Computed values

formula	case	theory	remark	stable charge state across the a-InGaZn4O7 band gap [e]
missing O atom with 2 H atoms added, near the boundary of amorphous HfO2 on amorphous InGaZn4O7	at a depth of 5.4 Å in amorphous HfO2 from interface 1	r2SCAN meta-GGA	one site in one model; shallow levels aren't counted; the passivant doesn't stay bonded at the defect; the defect moves or rebonds away from this site	4